DFT results

Crystal, Case, Method, Remark, Reverse barrier [eV]
bare Si(001)-2×1 surface, "reaction GeH3CH3(g) → GeH2CH3* + H* (dissociative adsorption) at neighbouring atoms of two dimers in one row (bare Si and bare Si), surface cell area 2.36 nm²", RPBE//r²SCAN+rVV10, r2SCAN+rVV10 missed its lab check on barriers; other bonds change too; the product isn't quite the equation's, 1.64